[r2SCAN meta-GGA] Cu2FeGa (P4/mmm, No. 123): colour parameter L* = 85, CIELAB a* (+ red, − green) = 1, colour coordinate b* = 1, chroma in the CIE L*a*b* colour space = 1
[r2SCAN+rVV10] ordered BaTe0.5Se1.5 (Immm, No. 71): colour parameter L* = 66, CIELAB a* (+ red, − green) = 2, colour coordinate b* = 9, chroma in the CIE L*a*b* colour space = 10
[r2SCAN meta-GGA] Mg2NiRh2PdZn2 (P-4m2, No. 115): colour parameter L* = 80, CIELAB a* (+ red, − green) = 0.00, colour coordinate b* = 3, chroma in the CIE L*a*b* colour space = 3
[r2SCAN+rVV10] Ti3Se2 (I4/mmm): colour parameter L* = 69, CIELAB a* (+ red, − green) = 3, colour coordinate b* = 1, chroma in the CIE L*a*b* colour space = 3
[r2SCAN meta-GGA] La2Ni4Ge3As (P4mm, No. 99): colour parameter L* = 72, CIELAB a* (+ red, − green) = 2, colour coordinate b* = 5, chroma in the CIE L*a*b* colour space = 6
[r2SCAN meta-GGA] Ca3Au8Sb (R3m, No. 160): colour parameter L* = 80, CIELAB a* (+ red, − green) = 3, colour coordinate b* = 2, chroma in the CIE L*a*b* colour space = 4
[r2SCAN meta-GGA] Ca3Cu2Au4 (C2/m, No. 12): colour parameter L* = 81, CIELAB a* (+ red, − green) = -5, colour coordinate b* = 7, chroma in the CIE L*a*b* colour space = 9
[r2SCAN meta-GGA] Sc4Pd2Pt3 (C2/m): colour parameter L* = 71, CIELAB a* (+ red, − green) = 2, colour coordinate b* = 6, chroma in the CIE L*a*b* colour space = 6
[r2SCAN meta-GGA] Ba2Mg6Al3 (P-62m, No. 189): colour parameter L* = 78, CIELAB a* (+ red, − green) = 0.00, colour coordinate b* = -6, chroma in the CIE L*a*b* colour space = 6
[r2SCAN meta-GGA] ScFeBC (P4/nmm, No. 129): colour parameter L* = 74, CIELAB a* (+ red, − green) = 1, colour coordinate b* = 0.00, chroma in the CIE L*a*b* colour space = 1
[r2SCAN meta-GGA] Ca3Pd4Ga2 (C2/m): colour parameter L* = 80, CIELAB a* (+ red, − green) = 1, colour coordinate b* = 8, chroma in the CIE L*a*b* colour space = 8
[r2SCAN meta-GGA] Dy3Os (Pnma, No. 62): colour parameter L* = 77, CIELAB a* (+ red, − green) = 0.00, colour coordinate b* = -1, chroma in the CIE L*a*b* colour space = 1
[r2SCAN meta-GGA] Sc2Co2Ge (Immm, No. 71): colour parameter L* = 77, CIELAB a* (+ red, − green) = -1, colour coordinate b* = 1, chroma in the CIE L*a*b* colour space = 2
[r2SCAN meta-GGA] SrMgAu2Ga (I-4m2, No. 119): colour parameter L* = 88, CIELAB a* (+ red, − green) = 0.00, colour coordinate b* = 14, chroma in the CIE L*a*b* colour space = 14
[r2SCAN meta-GGA] Mg8InGa2 (P-1): colour parameter L* = 94, CIELAB a* (+ red, − green) = 0.00, colour coordinate b* = 0.00, chroma in the CIE L*a*b* colour space = 1
[r2SCAN meta-GGA] Nb3Rh4Cu (Pmma): colour parameter L* = 82, CIELAB a* (+ red, − green) = 1, colour coordinate b* = 2, chroma in the CIE L*a*b* colour space = 2
[r2SCAN meta-GGA] Sc4NiRh2Zn (R-3m, No. 166): colour parameter L* = 67, CIELAB a* (+ red, − green) = 8, colour coordinate b* = 6, chroma in the CIE L*a*b* colour space = 10
[r2SCAN+rVV10] Sr2SnBi4 (I4/mmm, No. 139): colour parameter L* = 90, CIELAB a* (+ red, − green) = -2, colour coordinate b* = 8, chroma in the CIE L*a*b* colour space = 8
[r2SCAN meta-GGA] BaRh2IrGa4 (R-3m): colour parameter L* = 75, CIELAB a* (+ red, − green) = -5, colour coordinate b* = 8, chroma in the CIE L*a*b* colour space = 9
[r2SCAN meta-GGA] Ag3In (I4/mmm, No. 139): colour parameter L* = 91, CIELAB a* (+ red, − green) = 1, colour coordinate b* = 6, chroma in the CIE L*a*b* colour space = 6
[r2SCAN meta-GGA] LaMg3Ag2 (C2/m): colour parameter L* = 85, CIELAB a* (+ red, − green) = -1, colour coordinate b* = 5, chroma in the CIE L*a*b* colour space = 5
[r2SCAN meta-GGA] Rh3InPbS2 (R-3m): colour parameter L* = 74, CIELAB a* (+ red, − green) = 4, colour coordinate b* = 9, chroma in the CIE L*a*b* colour space = 10
[r2SCAN meta-GGA] CaZn5 (Pnma, No. 62): colour parameter L* = 83, CIELAB a* (+ red, − green) = 1, colour coordinate b* = -2, chroma in the CIE L*a*b* colour space = 2
[r2SCAN meta-GGA] Zr2TeSe2 (C2/c, No. 15): colour parameter L* = 62, CIELAB a* (+ red, − green) = 1, colour coordinate b* = -8, chroma in the CIE L*a*b* colour space = 8